Calculated properties

compound, space group, case, theory, remark, result
A-lanthanum(III) oxide, -, "Ge–Al defect pair (Ge_La–Al_La), ground-state configuration in each charge state", DFT-HSE06, not checked against measurements, "change in defect formation energy at -1.5% volumetric strain under hydrostatic deformation, charge state -1, Fermi level at the VBM -99 meV; change in defect formation energy at +1.5% volumetric strain under hydrostatic deformation, charge state -1, Fermi level at the VBM 63 meV; strain-induced shift in formation energy under -2% in-plane biaxial strain on (001), q = -1, E_F = E_VBM -830 meV; strain-induced shift in formation energy under +2% in-plane biaxial strain on (001), q = -1, E_F = E_VBM 435 meV; change in defect formation energy at -1% strain under uniaxial stress along [100] for charge state -1, most favorable orientation, Fermi level at the VBM -102 meV; change in defect formation energy at +1% strain under uniaxial stress along [100] for charge state -1, most favorable orientation, Fermi level at the VBM 6 meV"
the reaction TiBr4* → TiBr3* + Br* on Al-terminated Al3Ti(110) precovered with 17.1 H per nm², -, 1.4 nm² cell, harmonic transition-state theory on rev-vdW-DF2, "this method missed its lab check on clean surfaces' barriers; the layer rearranges into a higher form than its reference, and a lower one may exist; the search may have missed a lower arrangement of the layer; may be too fast, as any rise to the separated fragments isn't counted", lg(k_fwd/s⁻¹) at 200 °C 6.3; lg(k_fwd/s⁻¹) at 300 °C 7.4; lg(k_fwd/s⁻¹) at 400 °C 8.2
clean AlN (10-10), -, "reaction Ga(CH3)3(g) → Ga(CH3)2* + CH3* (dissociative adsorption; Ga(CH3)2 goes to the N atom and CH3 to the Al atom) at two top atoms that face each other across a trough (bare Al and bare N), lateral cell area of 1.23 nm²", rev-vdW-DF2//r²SCAN+rVV10, r2SCAN+rVV10 missed its lab check on barriers; a higher saddle may lie on the way; the saddle covers only a later part of the step; the saddle may be that of another motion, ΔE‡ (from the start of the path) 0.05 eV; E_TS − E(separated reactants) -1.78 eV
"Si(100)-(2×1) slab fully Cl-capped at the dimers, one Cl per dimer atom", -, "etch step (*O)2(*SiCl)SiCl + Cl(g) → (*O)2SiCl2 + *SiCl• (Cl• breaking the Si-Si dimer bond; O inserted in two of its back bonds), A = 1.18 nm² per surface cell", r²SCAN+rVV10, -, ZPE correction to E_a (from the adsorbed state) -0.02 eV
rutile GeO2, P42/mnm, "Al on Ge's site next to Al on Ge's site, in its lowest form at each charge", DFT-r2SCAN, the pair may not be bound; not checked against measurements, "lowest of the three principal elastic dipole components, charge -2, Fermi level pinned to the VBM (positive = lattice dilation) -0.9 eV; middle of the three eigenvalues of the elastic dipole P, charge state q = -2, Fermi level pinned at the VBM, P > 0 for expansion 0.9 eV; P_1 in the -2 charge state for E_F = E_v (elastic dipole principal values ordered P_1 ≥ P_2 ≥ P_3, positive for dilatation of the crystal) 1.1 eV"
adsorbed N(CH3)2 on Al-terminated NiAl(100), -, -, RPBE//rev-vdW-DF2, the same calculation in rev-vdW-DF2 missed its lab check, "E_form (ref. CH4(g), NH3(g), H2(g)) 1.44 eV"
a-InZnO (In:Zn = 5:1), -, "O atom (neighbours In at 2.08 Å (which has 4 O), In at 2.20 Å (5 O), In at 2.23 Å (5 O), In at 2.23 Å (6 O); 2.69 Å from the defect) at an O vacancy holding one H (charge +1; as H on metal; the missing O was bonded to 2 In and 2 Zn; nearest metals Zn at 1.9 Å, In at 2.2 Å, In at 2.3 Å, Zn at 2.7 Å and In at 3.8 Å)", HSE06 ΔSCF on r²SCAN geometries, "not checked against measurements; a learned potential made the glass; without the cell's charged background, about 0.2 eV higher per unit of positive charge", O 1s core-level binding energy shift relative to the O average in the defect-free film 0.21 eV
MgZn3Se4, P-43m, "Ir on Mg's site, an ordered alloy, in the growth that favours it most, with chemical potentials relative to the elements of 0 eV for Ir and -2.32 eV for Mg", r²SCAN with HSE06 band edges, not checked against measurements, "formation energy (charge +2, Fermi level at VBM) 0.96 eV; formation energy (charge +1, Fermi level at VBM) 1.41 eV; formation energy (charge 0, Fermi level at VBM) 2.38 eV; formation energy (charge -1, Fermi level at VBM) 4.70 eV; formation energy (charge -2, Fermi level at VBM) 7.48 eV; formation energy (E_F = E_g/2) 2.38 eV"
a free-standing (111) film of 6 cation layers cut from polar orthorhombic (Pca21) Hf0.5Zr0.5O2, -, "polar axis c, Hf and Zr in alternate planes, with 1 × (OH⁻ added on the positive face and H⁺ added on the negative face), doped with 2 Y for Hf and 1 O vacancy per 45 Å² cell, dopants in the outermost cation layer at the polarization's positive face", r²SCAN+rVV10, this method missed its lab check; includes a lasting rearrangement of the host; the doped film is only metastable with the dopants in the middle, E_seg(Y) relative to the slab's central layers (negative means segregation is preferred) -1.230 eV per Y
"amorphous mixed oxide of indium, gallium and zinc in the atomic proportions 3:2:1", -, "In atom (with a share of the trapped electrons; neighbours O at 2.13, 2.13 and 2.18 Å; nearest metal Zn at 3.04 Å; 1.7 Å from the defect) at an O vacancy (charge 0; the missing O was bonded to 2 In, 1 Ga and 1 Zn; nearest metals In at 1.7 Å, Ga at 1.8 Å, Zn at 2.2 Å, In at 2.4 Å and In at 3.4 Å)", DFT-r2SCAN, not checked against measurements; a learned potential made the glass; with the core hole its sign may differ, initial-state chemical shift of the In 1s binding energy from its mean in the defect-free film 0.44 eV; initial-state indium 1s core-electron binding energy minus that of the same atom without the defect 0.45 eV
surface-hydroxylated m-ZrO2(-111) (4.5 OH_br/nm²), -, "Si atom (bonded to 2 Cl and Si, and to 2 O of the surface) of intact adsorbed Si2Cl6, surface coverage 0.75 nm⁻²", HSE06 ΔSCF on r²SCAN+rVV10 geometries, "not checked against measurements; partly dissociated, with a bond stretched by over 18%; a bond of the surface opens", Si 2p3/2 core-level shift with respect to Si bound to 3 Cl and another Si in gaseous Si2Cl6 -2.18 eV
gaseous PdCl2(tmeda), -, name: dichloro(tetramethylethylenediamine)palladium, G0W0@ωB97X-D3(BJ)//ωB97X-D3(BJ), not checked against measurements, "ionization energy of occupied level 25, counted from the highest, degenerate levels grouped 25.3 eV; ionization energy of occupied level 26, counted from the highest, degenerate levels grouped 29.6 eV; ionization energy of occupied level 27, counted from the highest, degenerate levels grouped 30.2 eV"
"ZrO2 (polar orthorhombic, No. 29) doped with Y on 6.25% of cation sites and Cl on 3.12% of anion sites", -, "σ = 0, Zr30Y2O62Cl2 SQS (one configuration), monodomain, direction 1 = longest axis, direction 3 = +P defined from the fluorite structure", r²SCAN+rVV10, not checked against measurements, "d33 -3.9 pm/V; d31 -2.3 pm/V; d32 -3.8 pm/V; d15 -3.1 pm/V; d24 8.2 pm/V; piezoelectric strain coefficient d33,f of a laterally clamped film, along c -5.86 pm/V"
alpha-aluminium oxide, -, "C–C defect pair (C_O–C_Al), charge 0, spin 1/2, about C1 symmetry, nucleus: O with 1 C at 1.37 Å and 3 Al at 2.00 to 2.16 Å, 2.36 Å from the atom with the most spin", PBEsol on HSE06 geometries, -, ¹⁷O A_iso -12.8 MHz; anisotropic ¹⁷O hyperfine coupling constant b (A∥ = a + 2b) -6.11 MHz; oxygen-17 quadrupole coupling constant (QCC) -8.13 MHz; integrated spin magnetization in the atom's Voronoi volume 0.029 electrons
F penetration into Rh(110), -, "fluorine at 1.6 atoms per nm², moving from its lowest energy minimum at depths up to 2.15 Å to its lowest at depths of 2.15 to 4.3 Å", BEEF-vdW on rescaled rev-vdW-DF2 geometries, not checked against measurements; a host atom moved far off its site, overall activation barrier E_a (not ZPE-corrected) 1.26 eV
N_O near the Al2O3/Al0.25Ga0.75N(0001) interface, -, "1.0 Å into amorphous Al2O3 from interface 1, Ga face (0001) of Al0.25Ga0.75N against Al2O3, site bonded to 2 Al + 1 Ga", DFT-HSE06, one site in one model; this method missed its lab check, "one third of the trace of the 14N hyperfine tensor A, atom with the most spin, charge state +4 56.7 MHz"
"boron and lanthanum co-doped AlN, hexagonal BN-like polymorph with planarity enforced, 8.33% and 8.33% of cation sites respectively", -, "fully relaxed Al40B4La4N48 supercell, one special quasi-random structure", HSE06 on r²SCAN+rVV10 geometries, this method missed its lab check, computed electronic band gap (counting any defect levels) 3.26 eV
hydroxylated rutile SnO2(110) with 4.7 terminal and 4.7 bridging OH per nm², -, "C atom (in C2H5O; bonded to 2 H, O and C) of the adsorbed product of the step OH* + EtOH → OEt* + H2O, surface coverage 0.78 nm⁻²", PBEsol ΔSCF on r²SCAN+rVV10 geometries, not checked against measurements; the product may have lower forms, "core-level C 1s binding-energy shift relative to C bonded to 2 H, O and C in gaseous EtOH -1.46 eV"
MoF6 adsorbed on Mo(110) precovered with 10.7 O per nm², -, 1.12 nm² cell, optB88-vdW//rev-vdW-DF2, "the same calculation in rev-vdW-DF2 missed its lab check on clean surfaces; the layer rearranges into a higher form than its reference, and a lower one may exist; an adsorbed state may be short-lived; the layer has a lower arrangement that the search missed", adsorbate binding energy (negative = attractive) -1.58 eV; shift in adsorption energy vs. the clean surface (positive if weaker) 1.22 eV
monoclinic gallia, -, "H–Ca defect pair (H_i–Ca_Ga), at the Ga site with 6 O neighbors (average distance 2.00 Å), spin moment 1 μB in the +1 charge state and 0 μB in the 0 charge state", HISS + one-dimensional multiphonon theory with HSE06 coupling, "the host also self-traps holes; near or past the s-wave limit, so it only shows fast capture; such values missed their lab check badly, and real capture can be far faster", direct MPE hole capture cross section at 300 K (initial charge 0) 3.4e-14 cm²
atomic H on Al–Rh-terminated RhAl(110) in the presence of 2.0 adsorbed Al(CH3) per nm², -, lateral cell area: 1.01 nm², optB88-vdW//rev-vdW-DF2, the same calculation in rev-vdW-DF2 missed its lab check on clean surfaces, E_form (ref. H2(g)) -0.42 eV; shift in adsorption energy vs. the clean surface (positive if weaker) 0.02 eV
Co/Si-terminated CoSi(100) with one Si atom 0.6 Å below the surface replaced by Pd, -, -, BEEF-vdW on rescaled rev-vdW-DF2 geometries, the same calculation in rev-vdW-DF2 missed its lab check on pure metals; the clean slab may be magnetic, E_f(Pd_Si) with respect to solid Pd and Si 1.59 eV
monoclinic hafnium dioxide, -, "vacancy–Ti defect pair (Va_O–Ti_Hf), at the O site with 3 Hf neighbors (average distance 2.08 Å), spin moment 1 μB in the +1 charge state and 2 μB in the 0 charge state", DD-r²SCAN, such values missed their lab check, FWHM at 0 K of the luminescence from electron capture by a centre of charge +1 0.50 eV
pristine tetragonal SrTiO3(001) with SrO termination, -, "etch step COF2(g) → COF (on 1 O and 2 Sr) + F (on 3 Sr and 1 Ti), with the surface's Ti-O, Sr-O and Sr-O parted (COF2 breaking its C-F bond), A = 1.21 nm² per surface cell", HSE06-D3(BJ)//r²SCAN+rVV10, not checked against measurements, product energy with respect to the separated reactants -3.94 eV
O-vacancy defect in an a-In-Zn-O film composition of In:Zn = 2:1 (atomic), -, "sample #3 (168 atoms), Fermi level at the CBM, relative to ½O2", HSE06 (relaxed in HSE06), a learned potential made the glass; not checked against measurements; corrected for the glass's own relaxation, formation energy at the most stable site in charge state +2 1.21 eV
"amorphous mixed oxide of indium, gallium and zinc in the atomic proportions 2:3:1", -, "O atom (bonded to 3 Ga at 1.85 to 2.00 Å), sample 4, generated by quenching, no defect introduced", HSE06 on r²SCAN geometries, such values missed their lab check; a learned potential made the glass, C_Q (e²qQ/h) of ¹⁷O 6.08 MHz
unsupported (001) nanosheet comprising 6 cationic layers of m-Hf0.5Zr0.5O2 (P21/c), -, "Hf and Zr in alternate planes, 2×1 cell, bare, doped with 2 N for O and 1 O vacancy per 53 Å² cell, dopants in the middle layers", r²SCAN+rVV10, not checked against measurements; the doped film is only metastable, mean number of cations bound to N 4; average nearest-neighbor bond length of N 2.160 Å; mean net atomic charge of N from Bader analysis -1.71 e; shortest distance from O vacancy to N 2.26 Å; minimum N–N separation 3.83 Å; mean change of the bond vectors well away from the dopants 0.04 Å
gas-phase ligand exchange between ZrH3F and SiH4 to form ZrH4 and SiH3F, -, -, collision-limit rate theory on ωB97M-V//ωB97X-D3(BJ), "not checked against measurements; no saddle was found, and the real rate may be far lower", upper bound on log10(reaction probability per collision) at 100 °C (high-pressure limit) -17.7; upper bound on log10(reaction probability per collision) at 200 °C (high-pressure limit) -14.0; upper bound on log10(reaction probability per collision) at 300 °C (high-pressure limit) -11.5; upper bound on log10(reaction probability per collision) at 400 °C (high-pressure limit) -9.8
Al(N(CH3)2)3F* → Al(N(CH3)2)2F* + N(CH3)2* step on Al-terminated ZrAl3(110) in the D0₂₃ (tI16) structure, -, -, optB88-vdW//rev-vdW-DF2, this method puts whole depositions too far uphill, Δ_rE for separately adsorbed species -1.15 eV
2H-tungsten(IV) selenide, "P6_3/mmc, hexagonal", "vacancy–O defect pair (Va_W–O_Se), 2H polytype, at the measured lattice, charge -3, Cs symmetry, local vibrational mode: the highest of 4", DFT-r2SCAN, -, harmonic wavenumber 605 1/cm; harmonic vibrational frequency with ¹⁸O substituted for ¹⁶O at the defect O atom 573 1/cm
reaction Pt(MeCp)(CH3)3(g) → Pt(s) + 5 C(s) + 4 CH4(g), -, -, optB88-vdW//rev-vdW-DF2, "this method missed its lab check, putting depositions too far uphill", "ΔE_elec of reaction -4.93 eV; free energy of reaction, ΔG_r, at 200 °C and a partial pressure of 1 bar for each gas -6.59 eV; free energy of reaction, ΔG_r, at 300 °C and a partial pressure of 1 bar for each gas -6.90 eV; free energy of reaction, ΔG_r, at 400 °C and a partial pressure of 1 bar for each gas -7.20 eV"
bare Au(111), -, "Ti atom (in Cl3Ti; bonded to 3 Cl, and to 3 Au of the surface) of the adsorbed product of the step TiCl4 → TiCl3* + Cl*, coverage 0.86 per nm²", PBEsol ΔSCF on r²SCAN+rVV10 geometries, "its lab check passed, but had no case like this; the real surface's full reconstruction is left out; its calibration, in a metal, may not carry over; the product may have lower forms; less sure for a transition metal in a compound", "Ti 2p3/2 binding energy (referenced to the Fermi level, calibrated to one measured line) 455.49 eV"